Calculated properties

PdMoSi [F-43m, no. 216] was studied in DFT-r2SCAN, where its lowest ω$_{opt}$(Γ) (< 0 if imaginary) equals 197.5 cm⁻¹.

InAlO3 [P63/mmc] (+1% biaxial strain in the (10-10) plane) was studied in DFT-r2SCAN, where its lowest ω$_{opt}$(Γ) (< 0 if imaginary) equals 94.22 cm⁻¹.

Within DFT-PBEsol, B2 ScMg [Pm-3m, no. 221] (uniaxially strained by -1% along [110]) is found to have a lowest ω$_{opt}$(Γ) (< 0 if imaginary) of 263.4 cm⁻¹.

Within DFT-r2SCAN, cesium magnesium bromide [P6_3/mmc, #194] is found to have a lowest ω$_{opt}$(Γ) (< 0 if imaginary) of 32.20 cm⁻¹, a mean clamped-ion dielectric constant of 2.916, a zero-frequency electronic refractive index (directional average) of 1.708 and a birefringence (n$_{e}$ − n$_{o}$) of 0.018.

Within PET-MAD-S 1.6 (machine-learned potential), Ta3Mo5 [Pmmm] is found to have a lowest ω$_{opt}$(Γ) (< 0 if imaginary) of 83.00 cm⁻¹.

Ti3MoCN3 [Amm2] was studied in MACE-MPA-0 (machine-learned potential), where its lowest ω$_{opt}$(Γ) (< 0 if imaginary) equals 118.7 cm⁻¹.

TiSrO$_{2}$Se [Pmm2, no. 25] (under 2.5 GPa pressure) was studied in DFT (LDA), where its lowest ω$_{opt}$(Γ) (< 0 if imaginary) equals -124.8 cm⁻¹.

W2MoSi6 [C222] was studied in optB88-vdW, where its lowest ω$_{opt}$(Γ) (< 0 if imaginary) equals 144.9 cm⁻¹.

orthorhombic lanthanum orthochromite was studied in SevenNet-l3i5 (machine-learned potential) (remark: not the ground state), where its lowest ω$_{opt}$(Γ) (< 0 if imaginary) equals 82.59 cm⁻¹.

NaLaZr2O6 [P4/mmm] was studied in SevenNet-l3i5 (machine-learned potential), where its lowest ω$_{opt}$(Γ) (< 0 if imaginary) equals -113.7 cm⁻¹.

Within DFT-PBE, Ru [P6$_{3}$/mmc, no. 194] is found to have a lowest ω$_{opt}$(Γ) (< 0 if imaginary) of 105.1 cm⁻¹.

YRbS$_{2}$ [R-3m, no. 166] ((11-20) biaxial strain, ε = +2%) was studied in PET-OMAD-S (machine-learned potential), where its lowest ω$_{opt}$(Γ) (< 0 if imaginary) equals 67.34 cm⁻¹.

Within PET-OMAD-S (machine-learned potential), a two-dimensional crystal of InCl$_{3}$ is found to have a lowest ω$_{opt}$(Γ) (< 0 if imaginary) of 64.93 cm⁻¹.

Within DFT (LDA), WC-type MoN [P-6m2] is found to have a lowest ω$_{opt}$(Γ) (< 0 if imaginary) of 515.1 cm⁻¹.

Within DFT-PBEsol, Ti$_{2}$Ni [Fm-3m, no. 225] is found to have a lowest ω$_{opt}$(Γ) (< 0 if imaginary) of 227.9 cm⁻¹.

Within DFT-PBE, a two-dimensional crystal of SnO (uniaxially strained by +2.4% along a shortest lattice vector) is found to have a lowest ω$_{opt}$(Γ) (< 0 if imaginary) of 102.1 cm⁻¹.

SnCsI$_{2}$Br perovskite [P4/mmm, no. 123] (uniaxially strained by -1.5% along [100]) was studied in PET-MAD-S 1.6 (machine-learned potential), where its lowest ω$_{opt}$(Γ) (< 0 if imaginary) equals 12.22 cm⁻¹.

Within PET-OMAD-S (machine-learned potential), YSc3In3N7 [R3m] is found to have a lowest ω$_{opt}$(Γ) (< 0 if imaginary) of 62.34 cm⁻¹.

wurtzite BP (under 2.5 GPa pressure) was studied in WC, where its lowest ω$_{opt}$(Γ) (< 0 if imaginary) equals 204.9 cm⁻¹.

Within SevenNet-l3i5 (machine-learned potential), V$_{2}$N [I4$_{1}$/amd, no. 141] is found to have a lowest ω$_{opt}$(Γ) (< 0 if imaginary) of 180.6 cm⁻¹.

Al$_{2}$Hf$_{3}$Ca$_{3}$C$_{2}$ [P-4m2, no. 115] was studied in PET-OMat-S (machine-learned potential), where its lowest ω$_{opt}$(Γ) (< 0 if imaginary) equals -79.30 cm⁻¹.

Within MACE-MPA-0+D3(BJ) (machine-learned potential), GeTi$_{2}$O$_{6}$ [C222, no. 21] is found to have a lowest ω$_{opt}$(Γ) (< 0 if imaginary) of -67.83 cm⁻¹.

ordered Mg$_{0.5}$Cd$_{0.5}$S [R-3m, no. 166] (uniaxially strained by -2.4% along [11-20]) was studied in DFT-PBE, where its lowest ω$_{opt}$(Γ) (< 0 if imaginary) equals 104.8 cm⁻¹, its mean clamped-ion dielectric constant equals 6.878 and its zero-frequency electronic refractive index (directional average) equals 2.623.

Within PBE+D3(BJ), ZB InP ([110]–[001] shear strain: +2.4%) is found to have a lowest ω$_{opt}$(Γ) (< 0 if imaginary) of 297.3 cm⁻¹.